Calculated properties

r2SCAN+SOC run on ZrHfNbN3 [P3m1, #156], -2.25% biaxial strain in the (0001) plane finished: density of states within about 0.2 eV of the Fermi level = 0.331 states/eV per atom, mean in-plane stress, positive in tension = -10.96 GPa
PBEsol run on Sc2HfNbGe2 [P-4m2], on the lattice of Sc2TiNbGe2 finished: density of states within about 0.2 eV of the Fermi level = 0.842 states/eV per atom
HSE06 run on Rh2IrSb [I4/mmm, #139], on the lattice of Rh2CoSb finished: density of states within about 0.2 eV of the Fermi level = 0.912 states/eV per atom, mean Fermi velocity = 2.751 10⁵ m/s
MS2 run on hexagonal close-packed ruthenium finished: density of states within about 0.2 eV of the Fermi level = 0.787 states/eV per atom, mean Fermi velocity = 6.561 10⁵ m/s
OFR2 run on TiNb2AlC3 [R3m, #160] finished: density of states within about 0.2 eV of the Fermi level = 0.639 states/eV per atom
HSE12s run on NbTi2RuN4 [P3m1, #156] finished: density of states within about 0.2 eV of the Fermi level = 0.386 states/eV per atom
r2SCAN run on TiIr2Al [Fm-3m, #225], on the lattice of TiCo2Al finished: density of states within about 0.2 eV of the Fermi level = 1.049 states/eV per atom, mean Fermi velocity = 2.494 10⁵ m/s
LDA run on Pd2Zn3 [R-3m, #166] finished: density of states within about 0.2 eV of the Fermi level = 0.203 states/eV per atom
revTPSS run on Rh2Cu3Al3 [P-62m] finished: density of states within about 0.2 eV of the Fermi level = 0.290 states/eV per atom
vdW-DF3-opt1 run on Hf2TiSe6 [R-3], -1.5% biaxial strain in the (0001) plane finished: density of states within about 0.2 eV of the Fermi level = 0.128 states/eV per atom
MS2 run on NbRuC [P3m1, #156] finished: density of states within about 0.2 eV of the Fermi level = 0.739 states/eV per atom, mean Fermi velocity = 3.860 10⁵ m/s
r2SCAN run on Cu3O [P6_322, #182] finished: density of states within about 0.2 eV of the Fermi level = 0.148 states/eV per atom
optB88-vdW run on MoAl5 [P-62m, #189] finished: density of states within about 0.2 eV of the Fermi level = 0.581 states/eV per atom
PBEsol run on Ca3GaO [Pm-3m, #221], -0.8% biaxial strain in the (001) plane finished: density of states within about 0.2 eV of the Fermi level = 0.730 states/eV per atom
PBEsol run on V5Ge [Cmmm, #65], at 5 GPa finished: density of states within about 0.2 eV of the Fermi level = 0.888 states/eV per atom
LDA run on Mn4PtNi [Cmmm] (remark: doubtful: the run may have ended in a false, metastable or unconverged electronic or spin state) finished: density of states within about 0.2 eV of the Fermi level = 1.632 states/eV per atom, spin polarisation near the Fermi level = 1.00 %, largest spin moment on one atom = 0.330 μB